First-principles data

According to r2SCAN+rVV10, a (11-22)-oriented MgZn2-type ScRu2 surface has an E_surf of 2.6 J m-2.
At the r2SCAN+rVV10 level, a (100)-oriented monoclinic Cs2Pb2Te3 surface (space group C2/c, No. 15) (remark: perhaps lowered by a distortion) shows an E_surf of 0.3 J m-2.
According to DFT-r2SCAN, a (021)-oriented monoclinic Pb4Hf3TiO12 surface (space group Pm, No. 6) has an E_surf of 1.0 J m-2.
According to DFT-r2SCAN, the (01-12) surface of delafossite AgScO2 (space group R-3m) has an E_surf of 0.8 J m-2.
According to DFT-r2SCAN, the (010) surface of Ba3MgSi2O8 (space group C2/c) has an E_surf of 0.9 J m-2.
At the r2SCAN+rVV10 level, a (100)-oriented cubic La3AlC surface (space group Pm-3m, No. 221) shows an E_surf of 0.9 J m-2.
At the DFT-PBEsol level, a (100)-oriented tetragonal Nb4CoSi surface (space group P4/mcc, No. 124) (spin-restricted) shows an E_surf of 2.9 J m-2.
According to DFT-r2SCAN, the (111) surface of LaPd2Au (space group P4/mmm) has an E_surf of 0.8 J m-2.
At the DFT-r2SCAN level, the (01-18) surface of Zr3Ru4In (space group R-3m) shows an E_surf of 2.2 J m-2.
According to DFT-r2SCAN, the (30-31) surface of BaAg3Te3 (space group P63/m) has an E_surf of 0.3 J m-2.
At the DFT-r2SCAN level, a (320)-oriented orthorhombic zinc titanium nitride surface (space group Pna2_1, No. 33) (remark: may be polar) shows an E_surf of 1.9 J m-2.
At the DFT-r2SCAN level, the (10-14) surface of BaCa7Ta12O38 (space group R3) shows an E_surf of 0.9 J m-2.
At the DFT-r2SCAN level, a (10-10)-oriented trigonal Ir2Al3 surface (space group P-3m1, No. 164) shows an E_surf of 1.8 J m-2.
At the DFT-r2SCAN level, a (1-11)-oriented triclinic Ta3Ni7 surface (space group P-1, No. 2) (spin-restricted) shows an E_surf of 2.8 J m-2.
According to r2SCAN+rVV10, a (11-22)-oriented hexagonal AuCd3 surface (space group P6_3cm, No. 185) has an E_surf of 0.9 J m-2.
At the DFT-r2SCAN level, the (01-12) surface of PaSc3Ru3 (space group R3m) shows an E_surf of 1.6 J m-2.
At the DFT-r2SCAN level, a (311)-oriented cubic Mg3MnNi2 surface (space group Fd-3m, No. 227) shows an E_surf of 1.4 J m-2.
According to DFT-r2SCAN, a (311)-oriented cubic Laves phase SrIr2 surface has an E_surf of 1.4 J m-2.
At the DFT-r2SCAN level, the (123) surface of Ca3Pd2Ga9 (space group Immm) shows an E_surf of 1.0 J m-2.
According to DFT-r2SCAN, a (211)-oriented cubic Mg3CdZn12S16 surface (space group I-43m, No. 217) has an E_surf of 0.9 J m-2.
At the r2SCAN+rVV10 level, a (310)-oriented orthorhombic BaSrSb3 surface (space group Pnna, No. 52) (remark: perhaps lowered by a distortion) shows an E_surf of 0.5 J m-2.
According to r2SCAN+rVV10, a (1-10)-oriented triclinic InI2Br surface (space group P1, No. 1) has an E_surf of 0.2 J m-2.
According to DFT-r2SCAN, a (100)-oriented orthorhombic BaCuSn2 surface (space group Cmcm, No. 63) has an E_surf of 0.7 J m-2.
According to r2SCAN+rVV10, a (001)-oriented orthorhombic TlBrCl surface (space group Fmm2, No. 42) has an E_surf of 0.2 J m-2.